Calculations on CuNaO2 (space group C2/m, No. 12) with DFT (PBE) yield a ρ of 4.03 g/cc, a ΔE vs. competing phases of 9 meV per atom and a cohesive energy (E_coh) of 3.70 eV/atom.
Calculations on KNi2SeTe (space group I4mm, No. 107) (double counting: fixed, kelvin: 600) with PBEsol+DMFT at 600 K with a fixed double counting yield a percentage of magnetic-ion-derived states at the poorer edge of the DMFT gap Eg, reported as 0 if Eg is zero or set by a wide band of 0.0 %.
Calculations on Ca2Mn2AsCl5 (space group P-3m1) with r2SCAN+U+rVV10 yield a ρ of 2.79 g/cc and a ΔE vs. competing phases of 72 meV per atom.
Calculations on BiCdO2I (space group P21/m) with G0W0 from r2SCAN (with r2SCAN's spin-orbit coupling added) yield a calculated minimum direct band gap (G0W0+SOC) of 3.49 eV and a calculated Eg,dir − Eg (G0W0+SOC) of 0.19 eV.
Calculations on Cl12Mn3W2 (space group Cm, No. 8) with r2SCAN+U+rVV10 yield a ρ of 3.75 g/cc and a ΔE vs. competing phases of 39 meV per atom.
With r2SCAN+rVV10, we obtain for Ca2P2TeZn2 (space group P6_3/mmc, No. 194) a ρ of 4.28 g/cc, a ΔE vs. competing phases of 50 meV per atom and a cohesive energy (E_coh) of 3.59 eV/atom.
With HSEsol, we obtain for InKS4Sc2 (space group P2/m, No. 10) a calculated E_gap of 1.30 eV.
With r2SCAN+rVV10, we obtain for Br4CsIPb2 (space group I4/mcm, No. 140) a volume per atom of 35.5 Å³/atom.
Calculations on B2CrMn3 (space group Fmm2, No. 42) with r2SCAN meta-GGA yield a volume per atom of 9.1 Å³/atom.
Calculations on CaY3H4 (space group R-3m) with DFT (PBE) yield a formation energy per atom of -0.47 eV/atom.
With PBE+U, we obtain for BaNiO2 (space group Cmcm, No. 63) a formation energy per atom of -1.95 eV/atom.
Calculations on BaMgO4Si (space group P6_3, No. 173) with DD-r2SCANH with spin-orbit coupling yield an Eg^dir − Eg (DD-r2SCANH) of 0.16 eV.
Calculations on SrGd2Mg2 (space group I4/mmm) with DFT (PBE) yield an elastic shear modulus of 18 GPa and a modulus of elasticity of 45 GPa.
Calculations on Ba3Hf2O7 (space group I4/mmm, No. 139) with DD-RSH-CAM with spin-orbit coupling yield a calculated E_gap of 6.43 eV.
Calculations on Mn4FeSb4 (space group P-6m2) with r2SCAN meta-GGA yield a calculated E_gap of 0.00 eV.
Calculations on Co4Cs3O8 (space group P-4, No. 81) with r2SCAN+U yield a volume per atom of 18.9 Å³/atom.